Calculated properties

Within harmonic transition-state theory on optB88-vdW//rev-vdW-DF2, N₂O* dissociation to N₂* + O* on O/Rh(111) with an initial coverage of 9.9 O atoms/nm² (1.01 nm² of surface per periodic cell) (remark: the same calculation in rev-vdW-DF2 missed its lab check on clean surfaces' barriers; the layer rearranges into a higher form than its reference, and a lower one may exist; the barrier may be far too high, as the path may not begin at the reactant's lowest pose; the search may have missed a lower arrangement of the layer) is found to have a log10 of the backward rate constant in site⁻¹ s⁻¹ at 300 °C and unit coverages of -9.8.